[r2SCAN meta-GGA] NbRuRh2H [P4/mmm]: closest Rh–H contact distance = 1.94 Å, closest Ru–H contact distance = 1.99 Å, closest Nb–Ru contact distance = 2.74 Å
[r2SCAN meta-GGA] actinium iridium hydride (AcIrH4) [C2/c, #15]: effective mass of electrons = 0.34 mₑ
[r²SCAN+rVV10] Pd2Ba6HBr3 [C2/m, #12]: colour parameter L* = 53, color coordinate a* = 1, CIELAB b* = 5, CIELAB chroma C* = 5
[HSE06 hybrid DFT] CsHg2UI6 [R-3]: largest magnitude of the magnetisation integrated over one U-centred atomic sphere = 1.40 μB
[r2SCAN meta-GGA] Y-Mg-Au-Zn compound Y2MgAu3Zn4 [P-4m2, #115]: volume-normalized absorption cross section of a small nanosphere in water (400–700 nm) = 26 μm²/μm³, volume-normalized absorption cross section of a small nanosphere in water (700–1350 nm) = 4.1 μm²/μm³
[r²SCAN+rVV10] thallium protactinium selenide (Tl2Pa3Se8) [C2/m, #12]: net magnetization = 0.08 μ_B/atom
[r2SCAN meta-GGA] Ba4TlSbO8 [Cmmm, #65]: avg. Bader charge (Tl) = 1.57 e, avg. Bader charge (Ba) = 1.56 e, avg. Bader charge (Sb) = 2.98 e, avg. Bader charge (O) = -1.35 e
[r2SCAN meta-GGA] Sc-Zn-In compound Sc2Zn3In3 [Pmmm, #47]: unscreened Drude plasma energy = 5.45 eV, lowest of the three principal unscreened plasma energies = 5.19 eV, energy of the lowest plasmon mode = 12.69 eV, −ε′/ε″ (633 nm) = 0.01, solar absorptance of an opaque sample = 38 %, visible light transmittance of a 10 nm film = 16 %
[r2SCAN meta-GGA] YAuGe [Imm2]: electronic density of states N(EF) with SO coupling = 0.46 per eV per atom
[r²SCAN+rVV10] tin oxide (SnO) [Pbcm, #57]: avg. Bader charge (Sn) = 1.34 e, avg. Bader charge (O) = -1.34 e
[HSE06 hybrid DFT] rubidium potassium hafnium sulfide (RbKHfS3) [C2/c, #15]: calculated min. direct gap = 3.40 eV, calculated band-gap energy (incl. SOC) = 3.16 eV, calculated SOC-corrected minimum direct gap = 3.39 eV
[HSE06 hybrid DFT] vanadium iodide (VI3) [C2/c, #15]: calculated energy gap = 1.66 eV; vs observed: VI3 (phase not stated): band gap 0.7 eV (bulk)
[r2SCAN meta-GGA] Ir-Ag-Zn compound IrAgZn2 [P4/mmm, #123]: Vzz at the Ag nucleus = 9.42 ×10²¹ V/m², electric field gradient asymmetry η at the silver nucleus = 0.00, Vzz at the Zn nucleus = 6.52 ×10²¹ V/m², electric field gradient asymmetry η at the zinc nucleus = 0.73, magnitude of the Zn quadrupole coupling constant = 19.2 MHz, highest-frequency Zn NQR line = 5.32 MHz
[r2SCAN meta-GGA] V-Rh-Zn-Ga compound VRh4Zn2Ga [P4/mmm, #123]: Ga 4s electron count per atom (filled states) = 1.2, barycentre of the filled part of the Ga 4s band referenced to the Fermi energy = -7.85 eV, Ga 4p electron count per atom (filled states) = 2.5, barycentre of the filled part of the Ga 4p band referenced to the Fermi energy = -4.40 eV
[r2SCAN meta-GGA] lanthanum cobalt nitride (La2CoN3) [Immm, #71]: average volume of lanthanum atoms by Bader partitioning = 18.6 Å³, average volume of cobalt atoms by Bader partitioning = 11.5 Å³, average volume of nitrogen atoms by Bader partitioning = 13.3 Å³
[r2SCAN meta-GGA] In-Sn compound In6Sn [R-3, #148]: calculated density = 7.12 g cm⁻³
[r²SCAN+rVV10] CsCaBr3 [I4/mcm]: average volume of cesium atoms by Bader partitioning = 40.6 Å³, average volume of calcium atoms by Bader partitioning = 13.3 Å³, average volume of bromine atoms by Bader partitioning = 41.8 Å³
[r2SCAN meta-GGA] V-Fe-Ni compound VFe3Ni12 [P4/mmm, #123]: largest on-site spin moment (sphere-integrated) = 3.24 μB
[HSE06 hybrid DFT] Pu3I7Cl [P3m1, #156]: calculated energy gap = 0.17 eV
[r2SCAN meta-GGA] Zn-Al compound Zn5Al [P4/mmm, #123]: Vzz at the Al nucleus = 0.90 ×10²¹ V/m², electric field gradient asymmetry η at the aluminum nucleus = 0.00, magnitude of the Al quadrupole coupling constant = 3.21 MHz, highest-frequency Al NQR line = 0.962 MHz
[r2SCAN meta-GGA] Nb9Pt4Ga [I4/mcm]: colour parameter L* = 82, color coordinate a* = 1, CIELAB b* = 2, CIELAB chroma C* = 2
[HSE06 hybrid DFT] Cr2Li14N8H [P-3, #147]: largest magnitude of the magnetisation integrated over one Cr-centred atomic sphere = 0.77 μB
[r2SCAN meta-GGA] Cr-Ni-Rh compound Cr3Ni3Rh2 [Immm, #71]: compression modulus = 181 GPa
[r2SCAN meta-GGA] palladium silver antimonide (Pd14AgSb) [P4/mmm, #123]: Sb 5p electron count per atom (filled states) = 3.0, barycentre of the filled part of the Sb 5p band referenced to the Fermi energy = -4.91 eV